Computed values

1. orthorhombic Y3GaSe2 (yttrium gallium selenide) (Immm, #71), pressurized to 1.5 GPa: r²SCAN longest Se bond length in the first coordination shell 2.915 Å, volumetric change -1.978 %
2. Ni2Cu2Al3 (I4mm): PET-MAD-S 1.6 (machine-learned potential) cell volume per atom 12.0 Å³ per atom
3. Au2CdGeS4 (Pmn21): GGA-PBEsol CBM effective mass 0.43 mₑ
4. monoclinic ordered Hg0.5Zn0.5Se (Cm, #8), -0.75% [11-20] uniaxial strain: BEEF-vdW cell volume per atom 27.7 Å³ per atom
5. Ta4Pd4AgAu3 (C2): r²SCAN density of states within about 0.4 eV of the Fermi energy 0.446 states/eV per atom
6. AgAlGeO4 (I-4), +2.4% biaxial strain in the (001) plane: r²SCAN cell volume per atom 14.5 Å³ per atom
7. tetragonal Ta2MnPt9 intermetallic (P4/mmm, #123): GGA-PBEsol ΔEf -0.59 eV/atom
8. monoclinic MgSnSi2O7 (C2, #5), using the MgTiSi2O7 cell parameters: sX-LDA strong-absorption onset (α = 10 μm⁻¹) 6.991 eV, power reflection coefficient at 589 nm 6.332 %, index of refraction at 589 nm 1.673, imaginary refractive index (589 nm) 0.000, index of refraction at 193 nm 1.920, imaginary refractive index (193 nm) 0.048
9. triclinic C8H12P4 (P-1, #2): HSE06+D3 (remark: doubtful) hole eff. mass (directional harmonic avg.) 1.325 mₑ
10. monoclinic BeCuGaSe3 (beryllium copper gallium selenide) (Cc, #9), (001) in-plane biaxial strain of -0.5%: MACE-MPA-0 (machine-learned potential) cell volume per atom 20.7 Å³ per atom
11. tetragonal AgCdPS4 (I-4, #82): HSE ΔEf -0.42 eV/atom
12. trigonal Ce2HfO6 (cerium hafnium oxide) (P-3m1, #164), -3% [0001] uniaxial strain: r²SCAN hole eff. mass (directional harmonic avg.) 1.746 mₑ, strain energy 6.883 meV atom⁻¹, applied uniaxial stress (σ > 0 for tension) -5.723 GPa